{"compound": "rutile TiO2", "system": "(001)-oriented film, 25% of the strain needed to match MoO2, I212121 symmetry", "method": "DFT-PBEsol", "remark": "not checked against measurements; its symmetry isn't settled", "computed energy gap [eV]": 1.93}
{"compound": "wurtzite GaN with Gd on 50% of the cation sites", "system": "stress-free, one quasi-random Ga24Gd24N48 cell", "method": "HSE06 on r2SCAN+rVV10 geometries", "remark": "this method missed its lab check; 4f levels left out", "computed energy gap (counting any defect levels) [eV]": 2.76}
{"compound": "(111) SrTiO3/CaHfO3 perovskite SL", "system": "3 and 1 cation planes in turn, stress-free, space group R3", "method": "HSE06 on r2SCAN+rVV10 geometries", "remark": "not checked against measurements", "computed energy gap [eV]": 4.14}
{"compound": "tetragonal (P42/nmc) HfO2 with Si on 3.12% of the cation sites and uncompensated vacancies on 1.56% of the O sites", "system": "stress-free, one quasi-random Hf31SiO63 cell", "method": "DFT-HSE06", "remark": "not checked against measurements; the tetragonal cell is distorted, and is tetragonal only on average", "computed energy gap (counting any defect levels) [eV]": 2.59}
{"compound": "Yb-substituted wurtzite AlN (8.33% cation-site substitution)", "system": "stress-free, one Al44Yb4N48 SQS, most favourable unconstrained ferroelectric reversal path identified in a cell of 48 f.u.", "method": "HSE06 on r2SCAN+rVV10 geometries", "remark": "4f levels left out", "computed energy gap (at the transition state) [eV]": 4.63}
{"compound": "MoS2(bottom)/WS2(middle)/MoS2(top) trilayer in AbA CaC AbA registry", "system": "stacking written from the bottom layer up, anion sites capitalized, lattice mismatch fully accommodated by strain", "method": "HSE06 on r2SCAN+rVV10 geometries", "remark": "not checked against measurements", "computed energy gap [eV]": 1.50}
{"compound": "polar orthorhombic (Pca21) HfO2 with Ti on 25% of the cation sites", "system": "stress-free, one quasi-random Hf24Ti8O64 cell, uniform polarization reversal with oxygen crossing the cation planes, through Pbcm", "method": "HSE06 on r2SCAN+rVV10 geometries", "computed energy gap (at the transition state) [eV]": 4.30}
{"compound": "polar orthorhombic (Pca21) ZrO2 with Sr on 3.12% of the cation sites and compensating vacancies on 1.56% of the O sites", "system": "(111) thin film, +1% epitaxial strain, one Zr31SrO63 SQS supercell, lowest unconstrained path found for ferroelectric switching of 32 f.u.", "method": "HSE06 on r2SCAN+rVV10 geometries", "computed energy gap (at the transition state) [eV]": 5.53}
{"compound": "Ge-doped wurtzite Al0.75Sc0.25N with Ge on 12.5% of cation sites and charge-compensating vacancies on 4.17% of cation sites", "system": "zero external stress, random alloy modelled by one Al28Sc12Ge6N48 SQS", "method": "r2SCAN+rVV10", "remark": "the same calculation in HSE06 missed its lab check", "computed energy gap (counting any defect levels) [eV]": 2.92}
{"compound": "monoclinic (P21/c) HfO2 with Sr on 6.25% of the cation sites and compensating vacancies on 3.12% of the O sites", "system": "clamped to the polar phase's (001) plane at +2% biaxial strain, in its own lowest orientation, one quasi-random Hf30Sr2O62 cell", "method": "r2SCAN+rVV10", "remark": "not checked against measurements", "computed energy gap (counting any defect levels) [eV]": 3.95}
{"compound": "GaSe(1L)/Ga2Se3(1L) stack (polar Ga2Se3, α-In2Se3 prototype)", "system": "1×1 on 1×1 supercell, polar layer strained to match, polarization pointing away from GaSe, which sits on the sixfold-coordinated side", "method": "HSE06 on r2SCAN+rVV10 geometries", "remark": "not checked against measurements", "computed energy gap [eV]": 1.56}
{"compound": "nonpolar orthorhombic Pbcn polymorph of HfO2 in which Al occupies 6.25% and Ti occupies 3.12% of the metal sites while vacancies on 1.56% of the O sites maintain electroneutrality", "system": "zero external stress, random alloy modelled by one Hf29Al2TiO63 SQS", "method": "DFT-PBEsol", "remark": "not checked against measurements", "computed energy gap (counting any defect levels) [eV]": 3.45}
{"compound": "Ba-doped SrTiO3 perovskite (3 Ba replacing Sr per 4 f.u.)", "system": "lowest arrangement found, (001) film at +1% biaxial strain, space group Pmm2", "method": "r2SCAN+rVV10", "remark": "not checked against measurements; for one orientation of the dopants", "computed energy gap [eV]": 2.56}
{"compound": "polar orthorhombic (Pca21) ZrO2 with Sc on 12.5% of the cation sites and compensating vacancies on 3.12% of the O sites", "system": "stress-free, one quasi-random Zr28Sc4O62 cell", "method": "DFT-HSE06", "remark": "not checked against measurements; the polar phase is strongly distorted", "computed energy gap (counting any defect levels) [eV]": 5.25}
{"compound": "polar orthorhombic (Pca21) ZrO2 with Ce on 6.25% of the cation sites", "system": "(001) film, +1% epitaxial strain, one Zr30Ce2O64 SQS supercell", "method": "HSE06 on r2SCAN+rVV10 geometries", "remark": "not checked against measurements", "computed energy gap (counting any defect levels) [eV]": 3.91}
{"compound": "NaCl-type AlN with In substituting 4.17% of the cations", "system": "zero external stress, random alloy modelled by one Al46In2N48 SQS", "method": "DFT-PBEsol", "remark": "the same calculation in HSE06 missed its lab check", "computed energy gap (counting any defect levels) [eV]": 4.21}
{"compound": "Ruddlesden-Popper phase Sr4Ti3O10", "system": "(001) film at 0% biaxial strain, space group Cmce", "method": "HSE06 on r2SCAN+rVV10 geometries", "remark": "not checked against measurements; its symmetry isn't settled", "computed energy gap [eV]": 3.40}
{"compound": "stack of α-In2Se3-type Ga2Se3 (fourfold side down), α-In2Se3-type Ga2Se3 (fourfold side up) and α-In2Se3-type Ga2Se3 (fourfold side up) (bottom to top) in AbBcA BaCcB CbAaC stacking", "system": "stacking listed bottom to top, anions in uppercase", "method": "rev-vdW-DF2 with spin-orbit coupling", "remark": "not checked against measurements; rough, as the gap is nearly or fully closed", "computed energy gap [eV]": 0.03}
{"compound": "antipolar o-Hf0.5Zr0.5O2 (Pbca) containing 12.5% Al and 6.25% Ce on a cation basis plus compensating V_O on 3.12% of the O sublattice", "system": "zero external stress, random alloy modelled by one Hf13Zr13Al4Ce2O62 SQS", "method": "DFT-r2SCAN", "remark": "not checked against measurements", "computed energy gap (counting any defect levels) [eV]": 1.96}
{"compound": "a 5-layer stack of MoS2 in AbA BcB CaC AbA BaB stacking", "system": "sites lettered from the bottom, anions in capitals", "method": "HSE06 on r2SCAN+rVV10 geometries", "remark": "not checked against measurements", "computed energy gap [eV]": 1.43}
{"compound": "the 180° domain wall on (31-40) in wurtzite SiC", "system": "an IDB* with a kink every 3½ cells, whose step moves those kinks, at +2% biaxial strain across the polar axis", "method": "HSE06 on r2SCAN+rVV10 geometries", "remark": "not checked against measurements; small changes of the gap are unreliable", "computed energy gap (of a single domain, on the supercell's k-mesh) [eV]": 3.38, "computed energy gap (with the walls, on the supercell's k-mesh) [eV]": 3.30, "valence-band edge shift with respect to the single domain [eV]": 0.11, "E_c − E_c(single domain) [eV]": 0.02}
{"compound": "P21/c HfO2", "system": "epitaxially strained to the (101) plane of the polar phase at +1% biaxial strain, in its own lowest-energy orientation", "method": "HSE06 on r2SCAN+rVV10 geometries", "remark": "not checked against measurements; the monoclinic phase is strongly distorted", "computed energy gap [eV]": 6.41}
{"compound": "polar orthorhombic (Pca21) ZrO2 with Ti on 6.25% of the cation sites", "system": "(001) film, +1% epitaxial strain, one Zr30Ti2O64 SQS supercell", "method": "HSE06 on r2SCAN+rVV10 geometries", "remark": "not checked against measurements", "computed energy gap (counting any defect levels) [eV]": 4.71}
{"compound": "monoclinic P21/c Hf0.5Zr0.5O2 with 6.25% Sn substitution on the cation sublattice and 3.12% uncompensated vacancies on the O sublattice", "system": "zero external stress, random alloy modelled by one Hf15Zr15Sn2O62 SQS", "method": "DFT-HSE06", "remark": "not checked against measurements", "computed energy gap (counting any defect levels) [eV]": 3.86}